r2SCAN predicts that Gd3ScO (Pm-3m) has a magnetic moment of 0.0 μB/atom.
HSE06 gives Ba4BiNSe (I4mm) a magnetic moment of 0.0 μB/atom.
r2SCAN+rVV10 gives MoSi2N4 (P63/mmc) a magnetic moment of 0.0 μB/atom.
r2SCAN predicts that Be2GeS4 (I-42m) has a magnetic moment of 0.0 μB/atom.
r2SCAN+rVV10 gives InSiS3 (P-31m) a magnetic moment of 0.0 μB/atom.
r2SCAN predicts that LiAl5S8 (P4332) has a magnetic moment of 0.0 μB/atom.
rev-vdW-DF2 gives CaYSbS (R3m) a magnetic moment of 0.0 μB/atom.
r2SCAN predicts that ScHf2ZrN4 (P4/mmm) has a magnetic moment of 0.0 μB/atom.
HSE06 gives LiAlWMo2O8 (Cmc21) a magnetic moment of 0.0 μB/atom.
r2SCAN gives Ti6SiC4 (Cmcm) a magnetic moment of 0.0 μB/atom.
HSE06+D3 gives In2AsSe (P-3m1) a magnetic moment of 0.0 μB/atom.
r2SCAN gives Mg3NbNi8Ga3Ge (Pm-3m) a magnetic moment of 0.0 μB/atom.
HSE06 gives Na2CdGeO4 (Pmn21) a magnetic moment of 0.0 μB/atom.
r2SCAN predicts that BaTa2O6 (Fm-3m) has a magnetic moment of 0.0 μB/atom.
r2SCAN+rVV10 gives Lu2AgAsTe2 (R-3m) a magnetic moment of 0.0 μB/atom.
HSE06 gives Li6C3Cl2 (Pbca) a magnetic moment of 0.0 μB/atom.